tetragonal Sr2Si(CN2)4 in I-42m
functional: r2SCANh
calculated least direct gap: 5.37 eV
calculated band gap with spin-orbit coupling: 5.15 eV
density: 2.85 g/cm³
energy above competing phases: 102 meV/atom

TiB4 in Immm
functional: r2SCAN
net magnetic moment: 0.00 μB/atom

orthorhombic Zr3GeO in Cmcm
functional: r2SCAN
density: 7.17 g/cm³
energy above competing phases: 27 meV/atom
cohesive energy: 6.38 eV/atom
states at Fermi level: 0.35 per eV per atom

orthorhombic Cs2PbGe in Ibca
functional: HSE06
calculated least direct gap: 1.12 eV
calculated band gap with spin-orbit coupling: 1.01 eV

tetragonal SrGa5Si in P4/mmm
functional: r2SCAN
volume: 22.6 Å³/atom

rhombohedral ordered Ba2BiHg0.5Zn0.5O6 in R-3
functional: r2SCAN
formation energy: -1.78 eV/atom

TlAl2As3 in Cmc21
functional: r2SCAN+rVV10
bulk modulus: 67 GPa

hexagonal La3InSiTe7 in P63
functional: r2SCAN with independent particles and HSE06's gap
spread of the onset of absorption between polarisations: 0.13 eV
electronic permittivity by independent particles: 12.04
limiting solar efficiency of a film 30 nm thick: 7.8 %
absorption coefficient at 589 nm: 14.92 per μm